{"compound": "HfTa(AsO4)3", "space_group": "R3c", "method": "DFT-r2SCAN", "remark": "has imaginary modes", "high-frequency dielectric constant ε∞": 3.05, "refr. index": 1.75, "Δn": 0.018, "reflectance R (hν < Eg)": 0.074, "αel [Å³ per formula unit]": 27.1, "maximum polar-mode LO frequency ωLO [cm-1]": 1058}
{"compound": "AlIrFeTi", "space_group": "F-43m", "method": "DFT-r2SCAN", "maximum TSM electromechanical coupling k² [%]": 0.8, "highest e31,f under substrate clamping [C/m²]": 0.73, "highest figure of merit for piezoelectric energy harvesting [GPa]": 1.3}
{"compound": "Zr3Si2", "space_group": "P4/mbm", "method": "DFT-r2SCAN", "Fermi velocity vF (rms) [×10⁶ m/s]": 0.34, "logarithmic moment ωln of the Eliashberg function [meV]": 22, "coupling-weighted RMS phonon energy [meV]": 26, "λ⟨ω²⟩ [meV²]": 270, "median phonon energy weighted by α²F(ω)/ω [meV]": 21, "phonon cutoff energy [meV]": 50}
{"compound": "delafossite RhCuO2", "space_group": "R-3m", "system": "at 600 K", "method": "DFT-r2SCAN", "frequency ω at which the normalized cumulative κL reaches 50% [cm-1]": 122, "frequency ω at which the normalized cumulative κL reaches 90% [cm-1]": 236}
{"compound": "antifluorite PbMg2", "system": "holes", "method": "HSE06 with spin–orbit coupling", "absolute Seebeck coefficient S(T = 600 K) at doping level N = 1e+18 cm⁻³ [μV/K]": -72, "absolute Seebeck coefficient S(T = 600 K) at doping level N = 1e+19 cm⁻³ [μV/K]": -69, "absolute Seebeck coefficient S(T = 600 K) at doping level N = 1e+20 cm⁻³ [μV/K]": -36, "absolute Seebeck coefficient S(T = 600 K) at doping level N = 1e+21 cm⁻³ [μV/K]": 37}
{"compound": "InBr3", "space_group": "C2/m", "system": "electrons", "method": "HSE06 with spin–orbit coupling", "absolute Seebeck coefficient S(T = 900 K) at doping level N = 1e+18 cm⁻³ [μV/K]": -635, "absolute Seebeck coefficient S(T = 900 K) at doping level N = 1e+19 cm⁻³ [μV/K]": -439, "absolute Seebeck coefficient S(T = 900 K) at doping level N = 1e+20 cm⁻³ [μV/K]": -260, "absolute Seebeck coefficient S(T = 900 K) at doping level N = 1e+21 cm⁻³ [μV/K]": -114}
{"compound": "VNiMg14O16", "space_group": "P4/mmm", "method": "r2SCAN+U", "root-mean-square displacement of Mg along one axis at 0 K [Å]": 0.047, "root-mean-square displacement of Ni along one axis at 0 K [Å]": 0.037, "root-mean-square displacement of V along one axis at 0 K [Å]": 0.036, "root-mean-square displacement of O along one axis at 0 K [Å]": 0.051}
{"compound": "AlBiSe3", "space_group": "Ama2", "method": "r2SCAN+rVV10 and r2SCAN", "frequency of the strongest IR mode [cm-1]": 396, "highest infrared intensity among the vibrational modes [km/mol]": 522, "total intensity of the IR-active modes [km/mol]": 1646, "maximum polar-mode LO frequency ωLO [cm-1]": 426}
{"compound": "Na2NiGaF7", "space_group": "Imma", "method": "r2SCAN+U", "net magnetization [μ_B/atom]": 0.00}
{"compound": "MgSr2As2", "space_group": "Cmc21", "method": "r2SCAN and r2SCAN+rVV10", "remark": "signs depend on the cell's orientation", "electronic term of the EO tensor element r23 [pm/V]": 0.53, "electronic term of the EO tensor element r42 [pm/V]": 0.51, "electronic term of the EO tensor element r33 [pm/V]": 0.33, "electronic term of the EO tensor element r13 [pm/V]": -0.01, "electronic term of the EO tensor element r51 [pm/V]": -0.01}
{"compound": "ordered Ba0.5Ca0.5Te", "space_group": "R-3m", "method": "HSE06 with spin–orbit coupling", "σ/τ (undoped, 900 K) [×10¹⁸ per Ω m s]": 5.8e-05}
{"compound": "Ta3Ge", "space_group": "P42/n", "system": "at 300 K", "method": "DFT-r2SCAN", "frequency ω at which the normalized cumulative κL of 100 nm grains reaches 50% [cm-1]": 63, "frequency ω at which the normalized cumulative κL of 100 nm grains reaches 90% [cm-1]": 115}
{"compound": "PtNa2S2", "space_group": "Cmc21", "method": "DFT-r2SCAN", "root-mean-square displacement of Na along one axis at 0 K [Å]": 0.073, "root-mean-square displacement of Pt along one axis at 0 K [Å]": 0.032, "root-mean-square displacement of S along one axis at 0 K [Å]": 0.052}
{"compound": "Bi4AgF13", "space_group": "I-4", "method": "DFT-r2SCAN", "root-mean-square displacement of Ag along one axis at 298 K [Å]": 0.158, "root-mean-square displacement of Bi along one axis at 298 K [Å]": 0.095, "root-mean-square displacement of F along one axis at 298 K [Å]": 0.116}
{"compound": "InCuTeS", "space_group": "Cc", "system": "electrons", "method": "HSE06 with spin–orbit coupling", "maximum S²σ/τ at room temperature [×10¹⁰ W/(m K² s)]": 1.3, "maximum S²σ/τ at 600 K [×10¹⁰ W/(m K² s)]": 5.0, "maximum S²σ/τ at 900 K [×10¹⁰ W/(m K² s)]": 12}
{"compound": "TaLi2O3", "space_group": "Immm", "method": "DFT-r2SCAN", "vibrational Helmholtz energy A_vib at 50 K [meV/atom]": 69, "vibrational Helmholtz energy A_vib at 100 K [meV/atom]": 67, "vibrational Helmholtz energy A_vib at 200 K [meV/atom]": 60, "vibrational Helmholtz energy A_vib at 298 K [meV/atom]": 46, "vibrational Helmholtz energy A_vib at 600 K [meV/atom]": -33, "vibrational Helmholtz energy A_vib at 1000 K [meV/atom]": -193}
{"compound": "BiKP2S6", "space_group": "P21", "system": "at 300 K", "method": "DFT-r2SCAN", "intragrain lattice thermal conductivity along a for a grain size of 100 nm [W m-1 K-1]": 0.50, "lattice thermal conductivity along the b axis within a single 100 nm grain [W m-1 K-1]": 0.46, "grain-interior phonon thermal conductivity parallel to c at 100 nm grain size [W m-1 K-1]": 0.34}
{"compound": "HgAg2GeTe3S", "space_group": "Cm", "system": "electrons", "method": "HSE06 with spin–orbit coupling", "highest power factor normalised by the relaxation time at room temperature with a Seebeck coefficient of magnitude no less than 100 microvolts per K [×10¹⁰ W/(m K² s)]": 2.7, "highest power factor normalised by the relaxation time at 600 K with a Seebeck coefficient of magnitude no less than 100 microvolts per K [×10¹⁰ W/(m K² s)]": 19}
{"compound": "LaMo3B4O12", "space_group": "R32", "system": "at 300 K", "method": "r2SCAN+U", "frequency ω at which the normalized cumulative κL reaches 50% [cm-1]": 72, "frequency ω at which the normalized cumulative κL reaches 90% [cm-1]": 190}
{"compound": "Ni5Mg3O8", "space_group": "R-3m", "system": "at 600 K", "method": "r2SCAN+U", "frequency ω at which the normalized cumulative κL reaches 50% [cm-1]": 92, "frequency ω at which the normalized cumulative κL reaches 90% [cm-1]": 281}
{"compound": "Mo3Te2Se4", "space_group": "P3m1", "method": "r2SCAN and r2SCAN+rVV10", "maximum polar-mode LO frequency ωLO [cm-1]": 347}
{"compound": "WLaO4Cl", "space_group": "Pnma", "method": "DFT-r2SCAN", "minimum W–O interatomic distance [Å]": 1.77, "minimum La–O interatomic distance [Å]": 2.42, "minimum La–Cl interatomic distance [Å]": 3.03}
{"compound": "SnCdSbAs", "space_group": "I212121", "system": "at 300 K", "method": "r2SCAN+rVV10", "frequency ω at which the normalized cumulative κL of 100 nm grains reaches 50% [cm-1]": 41, "frequency ω at which the normalized cumulative κL of 100 nm grains reaches 90% [cm-1]": 100}
{"compound": "CdIn4P4S", "space_group": "R3m", "method": "r2SCAN with spin–orbit coupling", "remark": "The undoped crystal's own electrons and holes change the coefficient by 10 μV/K or more up to 10¹⁸ per cm³ at 900 K, and the second set's often at heavier doping and lower temperature too. Those values hang on the gap, and on giving electrons and holes the same relaxation time. r2SCAN usually makes a gap too narrow. HSE06 gives these bands a gap of 1.28 eV", "thermoelectric power of the undoped crystal parallel to the a axis at 600 K [μV/K]": -517, "thermoelectric power of the undoped crystal parallel to the a axis at 900 K [μV/K]": -340, "undoped thermopower at 600 K with ∇T along c [μV/K]": -831, "undoped thermopower at 900 K with ∇T along c [μV/K]": -561}